{"formula": "SnGeSi2O8", "sg": "#5", "xc": "HSE06@PBE", "calculated band gap [eV]": 5.2}
{"formula": "Hf2ZrSe6", "sg": "#162", "xc": "PBE0@PBE", "calculated band gap [eV]": 1.7}
{"formula": "Ba2PCl(11-20)", "sg": "#166", "case": "4.6 Å thick", "xc": "HSE06@PBE", "calculated band gap [eV]": 1.9}
{"formula": "Rb4HCl3(110)", "sg": "#123", "case": "16.2 Å thick", "xc": "PBE0@PBE", "calculated band gap [eV]": 4.5}
{"formula": "BeMgO2", "sg": "P3m1", "case": "(11-20) surface, 6.1 Å film", "xc": "PBEsol", "calculated band gap [eV]": 3.5}
{"formula": "GaAl2As2Sb(010)", "sg": "#8", "case": "8.4 Å thick", "xc": "HSE06", "calculated band gap [eV]": 1.7}
{"formula": "GeSiN2O", "sg": "Cm", "case": "(010) surface, 8.9 Å film", "xc": "r2SCAN", "calculated band gap [eV]": 2.4}
{"formula": "SnSi3", "sg": "R3m", "xc": "MS2", "calculated band gap [eV]": 0.6}
{"formula": "SnSi5(100)", "sg": "#119", "case": "H-passivated thin film, t = 7.9 Å", "xc": "HSE06@PBE", "calculated band gap [eV]": 1.5}
{"formula": "Ge2N2O", "sg": "#36", "xc": "GW (G0W0@PBE)", "calculated band gap [eV]": 4.4}
{"formula": "MgCd3S2Se2", "sg": "Cm", "xc": "HSE06@PBE", "calculated band gap [eV]": 1.9}
{"formula": "Zr2AlN3(001)", "sg": "#139", "case": "20.0 Å thick", "xc": "revPBE", "calculated band gap [eV]": 0.0}